InHF2 (P4/mmm, tetragonal)
functional: PBEsol+D3(BJ)
electron band mass: 0.28 m0

ordered ZnSe0.8Te0.2 (I-4m2, tetragonal), [110], [001] shear strain component = +1.5%
functional: DFT-r2SCAN
electron band mass: 0.12 m0

CaBaHfZrO6 (Pm, monoclinic), +3% [100] uniaxial strain
functional: DFT-PBEsol
electron band mass: 0.71 m0

CdNiCl4 (cadmium nickel chloride) (C2/m, monoclinic)
functional: r2SCAN+rVV10
remark: doubtful
electron band mass: 2.68 m0

Ga2Al2SiO8 (Cm, monoclinic), biaxial ε_∥ = +1.5%, (001) plane
functional: mBJ
electron band mass: 0.43 m0

In3Ga5Se6S2 (P3m1), +2% biaxial strain in the (0001) plane
functional: r2SCAN+D3(BJ)
electron band mass: 0.14 m0

WMoS3Se (P3m1, trigonal), biaxial ε_∥ = -1.2%, (0001) plane
functional: GFN1-xTB (tight binding)
remark: doubtful: it relaxed to a cell whose proportions differ from the given one's by over 8%
electron band mass: 0.90 m0

CdI2-type HfSe2, [11-20], [0001] shear strain component = +3.6%
functional: rev-vdW-DF2
remark: doubtful
electron band mass: 0.43 m0

CaTeO4 (Cmcm, orthorhombic)
functional: DFT-PBEsol
electron band mass: 0.48 m0

ordered AlAs0.75Sb0.25 (Pmm2, orthorhombic)
functional: DFT (LDA)
remark: doubtful
electron band mass: 0.24 m0

Rb2N2O3Se2S (Pm, monoclinic)
functional: DFT-PBE
remark: doubtful
electron band mass: 1.24 m0

Se5S (P1, triclinic), -2% [001] uniaxial strain
functional: DFT (LDA)
electron band mass: 0.10 m0

Mg2SSe (R-3m), +2.4% biaxial strain in the (11-20) plane
functional: DFT-PBE
remark: doubtful
electron band mass: 0.31 m0

CdTe (cadmium telluride), fixed HgTe cell
functional: DFT-r2SCAN
electron band mass: 0.09 m0
lab value: unstrained CdTe (F-43m): electron mass = 0.1 m_e (298 K)

TaVO5 (tantalum vanadium oxide) (P21/m, monoclinic), +1% [100] uniaxial strain
functional: DFT-PBEsol
electron band mass: 2.38 m0

SbSeI (Pnma, orthorhombic), +1% axial strain along [100] at fixed cross-section
functional: PBEsol+D3(BJ)
electron band mass: 0.25 m0

ordered Mg0.6Zn0.4S (Immm, orthorhombic), -3% [010] uniaxial strain
functional: DFT-PBE
electron band mass: 0.31 m0

Hf3TiS8 (P2/m)
functional: GLLB-SC
remark: doubtful
electron band mass: 0.72 m0

HfSiO4 (P-421m, tetragonal), at 2.5 gigapascals
functional: DFT (LDA)
electron band mass: 1.30 m0

CuPt-ordered Ga0.5Al0.5As, -1.5% [0001] uniaxial strain
functional: DFT-PBE
electron band mass: 0.05 m0

intermetallic RbAu (Pm-3m, cubic)
functional: DFT-r2SCAN
electron band mass: 0.26 m0

Ba3ICl5, sheet
functional: DFT-r2SCAN
electron band mass: 1.26 m0

21R-SiC (R3m, rhombohedral), +1.5% axial strain along [0001] at fixed cross-section
functional: PBE+D3(BJ)
electron band mass: 0.52 m0
lab value: unstrained SiC (alpha, wurtzite, P63mc): electron mass = 0.6 m_e (300 K)

ordered Ga0.5Al0.5N (Pmn21, orthorhombic), biaxial ε_∥ = +1.5%, (100) plane
functional: DFT-PBEsol
electron band mass: 0.24 m0